GaAl3N2As2 (P3m1)
functional: BEEF-vdW
density of electronic states g(E) within roughly 0.4 eV on either side of the Fermi level: 0.115 states/eV per atom